## amorphous ternary oxide containing indium and zinc in a mole ratio of 1 to 5, O atom (neighbours Zn at 1.96 Å (which has 4 O), Zn at 1.99 Å (4 O), In at 2.12 Å (5 O), Zn at 2.19 Å (5 O)), defect-free cell from quench 1, reconstructed into a lower-energy geometry, 1 eV spectral smearing, energy scale anchored to the experimental peak of ZnO
r2SCAN with a full core hole results
remark: not checked against measurements; a learned potential made the glass
peak cross-section of the O K-edge absorption (1st of 3 peaks): 1.00 Mb
peak cross-section of the O K-edge absorption (2nd of 3 peaks): 0.88 Mb
peak cross-section of the O K-edge absorption (3rd of 3 peaks): 0.38 Mb

## CaF2 (Fm-3m), O on F's site next to Y on Ca's site, in its lowest form at each charge
DD-r2SCAN results
remark: the supercell may bias an open shell's anisotropy; not checked against measurements
slope of the formation energy with tensile biaxial strain in the (001) plane (charge +1, Fermi level at the valence band top, minimum over orientations): -55 meV/%
slope of the formation energy with tensile biaxial strain in the (001) plane (charge +1, Fermi level at the valence band top, maximum over orientations): -4 meV/%
slope of the formation energy with tensile strain under uniaxial stress along [110] (charge +1, Fermi level at the valence band top, minimum over orientations): -20 meV/%
slope of the formation energy with tensile strain under uniaxial stress along [110] (charge +1, Fermi level at the valence band top, maximum over orientations): -1 meV/%

## Si(100)(2×1) with 0.5 ML OH and 0.5 ML H paired on each dimer, with OH confined to one side of the row, Ta atom (bonded to 5 F, and to O of the surface) of intact adsorbed TaF5, adsorbed at an areal density of 0.85/nm²
r2SCAN+rVV10 results
remark: the surface is metastable, as it has a lower form
shortest bond length Ta-F: 1.85 Å
longest bond length Ta-F: 1.92 Å
bond length Ta-O (to the surface): 2.16 Å
height above the adsorbate-free surface's top heavy atom: 1.5 Å

## zircon-type HfSiO4, Al–F defect pair (Al_Si–F_O), most stable configuration of each charge state
DD-r2SCAN results
remark: not checked against measurements
transition level above valence band (+1/0): 0.98 eV
pressure coefficient of the transition level's height above the valence band (+1/0): -6 meV/GPa
pressure coefficient of the transition level's depth below the conduction band (+1/0): 30 meV/GPa

## polar orthorhombic (Pca21) Hf0.25Zr0.75O2 with Ca on 3.12% of the cation sites and compensating vacancies on 1.56% of the O sites, stress-free, one quasi-random Zr24Hf7CaO63 cell, uniform polarization reversal with oxygen crossing the cation planes, through Pbcm
r2SCAN results
remark: not checked against measurements
switching barrier: 150.2 meV per formula unit
energy of the reversed state relative to the start, with the dopants left in place: 0.2 meV per formula unit
spontaneous polarization (half the charge switched along c): 66.7 μC/cm²

## Ru (P63/mmc, no. 194), Ni_Ru + O_i defect complex, 96-atom host supercell, defects separated by 1.75 Å, no host atom adjacent to both, 3 ruthenium atoms next to the oxygen
r2SCAN results
change in the relaxation volume on pairing: -1.5 Å³
largest displacement of a host atom: 0.18 Å
Bader charge of Ni: 0.23 e
shortest Ni-Ru distance: 2.43 Å
displacement of Ni off the lattice site: 0.39 Å
Bader charge of O: -0.94 e

## scission of surface-bound (CH3)3CNH2 into surface-bound CH3C(CH3)CH3 and NH2 on the Hf/N termination of HfN(100)
r2SCAN+rVV10//rev-vdW-DF2 results
remark: not checked against measurements
reaction energy (each species adsorbed separately): -1.10 eV

## 3-atom Fe cluster on TiN(111) capped by 1 ML NH occupying the N sites of the following layer
r2SCAN+rVV10 results
remark: an idealized termination; this method missed its lab check; reactions weren't searched for, so a lower one may exist
energy of a form that breaks surface bonds, relative to the lowest intact form: -0.59 eV

## amorphous Ga2O3, O atom (bonded to 3 Ga; 3.15 Å from the defect) at an O vacancy with one H 2.6 Å away (charge -1; as H on metal; the missing O was bonded to 4 Ga; the metals nearest to the vacant site are Ga at 1.5 Å, Ga at 1.8 Å, Ga at 2.3 Å, Ga at 2.3 Å and Ga at 3.3 Å)
r2SCAN results
remark: not checked against measurements; a learned potential made the glass; metals trap two of the electrons; without the cell's charged background, about 0.2 eV higher per unit of positive charge; with the core hole its sign may differ
initial-state O 1s binding-energy shift (relative to its element's mean in the defect-free film): -0.20 eV
initial-state O 1s binding-energy shift (relative to the same atom without the defect): -0.10 eV

## β-Si3N4(0001) surface with 6.0 OH and 6.0 NH groups per nm², Ta atom (in C16H40N4Ta, which has no bond to the surface; bonded to 4 N) of reacted Ta(NtBu)(NEt2)3 (turned into C16H40N4Ta (with H from the slab, with no bond to the surface)), adsorbed at an areal density of 0.67/nm²
HSE06 ΔSCF on r2SCAN+rVV10 geometries results
remark: not checked against measurements; the surface is metastable, as it has a lower form; other products may be lower; less sure for a transition metal in a compound
core-level Ta 4f7/2 binding-energy shift (relative to Ta bonded to 4 N in gaseous Ta(NtBu)(NEt2)3): 1.34 eV

## SiN:H (Si-rich, amorphous, H content 13 at.%, model Si52N56H16), reaction Si-H + HCl → Si-Cl + H2 of one molecule with one Si-H bond, at a representative 1.48 Å bond, Si site with 1 H, 2 N and 1 Si, departing H bonded to 1 Si
r2SCAN+rVV10 results
remark: this method missed its lab check on reaction energies; the glass is a bond-switching model
free energy of reaction (each gas at 1 bar, with the by-product removed to the gas, 25 °C): -0.31 eV
free energy of reaction (each gas at 1 bar, with the by-product removed to the gas, 400 °C): -0.21 eV
free energy of reaction (each gas at 1 bar, with the by-product removed to the gas, 900 °C): -0.10 eV

## gaseous LiCl, name: lithium chloride
binary-encounter-Bethe (BEB) theory on G0W0 levels//ωB97X-D3(BJ) results
remark: not checked against measurements
electron energy at the peak of the ionization cross section: 54 eV

## α-Al2O3 (R-3c), C on Al's site next to a vacancy of O, net spin 0 μB at charge +3 and 1 μB at charge +2, in a metastable form at charge +2
HISS results
remark: it has rearranged away from the named sites; one charge is never the lowest (negative U); an unsure charge correction; such values missed their lab check
relaxation energy (charge +3, from the geometry of charge +2): 1.87 eV
Huang Rhys factor (charge +3, from the geometry of charge +2): 29
effective phonon energy (charge +3, along the +3/+2 configuration coordinate): 59 meV
relaxation energy (charge +2, from the geometry of charge +3): 1.79 eV
Huang Rhys factor (charge +2, from the geometry of charge +3): 28
effective phonon energy (charge +2, along the +3/+2 configuration coordinate): 58 meV

## GaN(10-10), with one NH2 on each top Ga and one H on each top N, reaction N-GaMe2* + N → N-GaMe(CH2)* + NH (hydrogen abstraction by a radical; following N-H* + GaMe3 → N-GaMe2* + CH4; the grafted Ga is bonded to one N and one NH2 of the surface), 0.99 nm² cell
transition-state theory on RPBE//r2SCAN+rVV10 results
remark: not checked against measurements
log10 of the rate of crossing the barrier in s⁻¹ (from the gas at 1 Torr, per free site, 100 °C): -2.4
log10 of the rate of crossing the barrier in s⁻¹ (from the gas at 1 Torr, per free site, 200 °C): -0.8
log10 of the rate of crossing the barrier in s⁻¹ (from the gas at 1 Torr, per free site, 300 °C): 0.2
log10 of the rate of crossing the barrier in s⁻¹ (from the gas at 1 Torr, per free site, 400 °C): 1.0

## gaseous CoCp(C4H6)⁻, doublet, rearranged, anion of: (butadiene)(cyclopentadienyl)cobalt
ωB97M-V//ωB97X-D3(BJ) results
remark: a ground state's spin is unsure
electronic energy of the quartet relative to the doublet: 0.14 eV

## Al2SbAs (P-4m2, no. 115), La-on-Al substitution, alloy with ordered site occupancies
r2SCAN+rVV10 with HSE06 band edges results
remark: a further charge may be stable
only stable charge: 0.00 e

## low quartz (SiO2), C–vacancy defect pair (C_Si–V_O), spin state with total moment 1 μB for defect charge +1 and 0 μB for defect charge 0, metastable form of the defect at charge 0
HSE06 results
remark: one charge is never the lowest (negative U); one vibration describes it poorly; such values missed their lab check
Huang Rhys factor (charge +1, from the geometry of charge 0): 150
effective phonon energy (charge +1, along the +1/0 configuration coordinate): 21 meV
Huang Rhys factor (charge 0, from the geometry of charge +1): 77
effective phonon energy (charge 0, along the +1/0 configuration coordinate): 35 meV
emission width at 0 K (electron capture at charge +1): 0.50 eV

## one adsorbed Ir atom on an V(110) substrate
r2SCAN+rVV10 results
remark: this method missed its lab check on metal adatoms; the slab's magnetism may be an artefact
adsorption energy from the free atom (negative if bound): -7.937 eV

## slab model of the monoclinic Hf0.5Zr0.5O2 (111) surface (P21/c, free-standing, 6 cation layers), Hf and Zr planes in alternation, bare slab, 2 Y substituted for Hf and 1 O vacancy per 49 Å² cell, dopants at mid-thickness
r2SCAN+rVV10 results
remark: not checked against measurements
solution energy (taking up bixbyite Y2O3 and giving off monoclinic HfO2): 0.707 eV per Y
magnitude of the change on doping in the vacuum-level step: 0.25 eV

## monoclinic ZrO2 (P21/c), Ga on Zr's site next to a vacancy of O, charge 0, spin 1/2, on the O site with 3 Zr at a mean 2.09 Å, about C1 symmetry, nucleus: O with 4 Zr at 2.11 to 2.28 Å, 4.97 Å from the atom with the most spin
PBEsol on HSE06 geometries results
remark: this charge is never the stable one
isotropic ¹⁷O hyperfine coupling a: -5.86 MHz
axial ¹⁷O hyperfine coupling b (A∥ = a + 2b): -1.01 MHz
quadrupole coupling eQVzz/h of ¹⁷O: -0.72 MHz
net spin on the atom (in its Voronoi cell): 0.008 electrons

## Mg3CdTe4 (P-43m, no. 215), Bi-on-Te substitution, ordered phase of the alloy, optimal growth conditions for incorporation, chemical potentials of 0 eV (Bi) and -1.03 eV (Te) relative to their elemental references
r2SCAN+rVV10 with HSE06 band edges results
remark: the defect may not keep this charge in a larger cell; an unsure finite-size correction; not checked against measurements
formation energy with Fermi level at valence band top (charge +4): 1.07 eV

## Cu substituting for Co at the coincidence interface of Si-terminated CoSi2(111) with Si-terminated 3C-SiC(111), one impurity atom per 1.10 nm², near-coincidence match of 9:13 surface cells, in-plane rotation 13.9°, misfit accommodated by straining SiC 1.5% and 1.5%
RPBE results
remark: not checked against measurements; an idealized interface, with no sites tried inside the SiC
segregation energy from a substitutional site in bulk CoSi2 (negative if bound) (most stable site): -0.31 eV

## (001) surface of SnF4, reaction Sn* + 4 F* + 2 H2(g) → Sn vacancy + SnH2F2(g) + 2 HF(g) at a top Sn atom (originally bonded to 6 F), lateral cell area of 1.65 nm²
RPBE//r2SCAN+rVV10 results
remark: r2SCAN+rVV10 missed its lab check on which materials etch
overall reaction energy per atom removed: 1.83 eV

## amorphous InGaZnO_x (In/Ga/Zn molar ratio 2/1/3), O atom (bonded to 2 Ga and 1 Zn; 2.60 Å from the defect) at an O vacancy holding two H (charge 0; as two H on metals; the missing O was bonded to 2 In and 2 Zn; nearest metals In at 2.2 Å, In at 2.2 Å, Zn at 2.4 Å, Zn at 3.1 Å and Zn at 3.1 Å)
r2SCAN results
remark: not checked against measurements; a learned potential made the glass; with the core hole its sign may differ
initial-state O 1s binding-energy shift (relative to its element's mean in the defect-free film): 0.09 eV
initial-state O 1s binding-energy shift (relative to the same atom without the defect): -0.09 eV

## reaction of Si(OH)3(Si(GeH3)2(SiH3)) with HF in water to yield SiF(OH)3 and SiH(GeH3)2(SiH3), in pure water, 1 M undissociated molecules, continuum solvation only
DLPNO-CCSD(T)/CBS//B3LYP-D4 plus ωB97M-V/SMD solvation results
remark: checked against only a few measurements; the continuum hydrates HF too weakly
Gibbs energy of reaction at 25 °C: -147.4 kJ/mol

## amorphous ternary oxide containing indium and gallium in a mole ratio of 2 to 1, O atom (bonded to 1 In and 2 Ga at 1.82 to 2.16 Å), sample 5, generated by quenching, no defect introduced
r2SCAN with semicore states results
remark: such values missed their lab check; a learned potential made the glass
quadrupole coupling C_Q of ¹⁷O: 5.58 MHz

## Re (P63/mmc), free-standing 0.67 nm thick (0001) film, 3 atomic layers, 300 K, current along [1-100]
r2SCAN results
remark: not checked against measurements
ballistic conductance per width (Fermi level shifted by -0.2 eV): 13.8 G₀/nm
ballistic conductance per width (Fermi level shifted by -0.1 eV): 14.8 G₀/nm
ballistic conductance per width (Fermi level shifted by +0.1 eV): 14.4 G₀/nm
ballistic conductance per width (Fermi level shifted by +0.2 eV): 13.0 G₀/nm

## AlSb (space group F-43m) doped with Ge to 1.1×10²¹ cm⁻³ (6.25% substitution of Al), ordered neutral dopants, r2SCAN+rVV10 lattice parameters of the pristine host, spin-orbit coupling neglected
TASK on r2SCAN geometries results
remark: not checked against measurements
calculated change in the band gap on doping (between the host-like band edges): 0.038 eV

## amorphous InGaZnO_x (In/Ga/Zn molar ratio 1/2/1), O atom (neighbours Ga at 1.85 Å (which has 4 O), Ga at 1.87 Å (4 O), Zn at 1.92 Å (3 O); 2.66 Å from the defect) at an O vacancy holding one H (charge +1; as H on metal; the missing O was bonded to 2 In, 1 Ga and 1 Zn; nearest metals Zn at 2.0 Å, In at 2.2 Å, In at 2.3 Å, Ga at 2.5 Å and In at 3.3 Å)
LAK ΔSCF on r2SCAN geometries results
remark: not checked against measurements; a learned potential made the glass; without the cell's charged background, about 0.2 eV higher per unit of positive charge
core-level O 1s binding-energy shift (relative to its element's mean in the defect-free film): 0.37 eV

## polar Pca2₁ phase of HfO2 with 6.25 cat.% Y and compensating vacancies on 1.56% of O sites, (111)-oriented film at -1% epitaxial strain, biaxial, one Hf30Y2O63 special quasirandom structure, uniform switching through the t-phase
PBEsol results
remark: the same calculation in r2SCAN+rVV10 missed its lab check; real films switch at far lower fields
intrinsic coercive field from the path's steepest slope (forward): 13.9 MV/cm
intrinsic coercive field from the path's steepest slope (backward): 12.2 MV/cm

## clean Rh(111), ordered monolayer of the sulfonic acid C4H10O3S (R-SO3H → RSO3* + ½ H2, R = butyl), molecules packed at 3.22 per nm², 1 to a cell
rev-vdW-DF2 results
remark: not checked against measurements
reaction energy per molecule (from the uncoated surface and the gas, negative if favourable): -1.40 eV
reaction energy per area (from the uncoated surface and the gas, negative if favourable): -4.5 eV/nm²
work function of the uncoated surface: 5.46 eV

## RhSi (Pnma, no. 62), Sb_i diffusion, lattice parameters b < a < c
r2SCAN results
remark: not checked against measurements
migration barrier (along [010]): 2.69 eV
migration barrier (within the (100) plane): 2.84 eV
migration barrier (in all three dimensions): 3.02 eV
solution energy at the highest saddle (against bulk Sb): 6.21 eV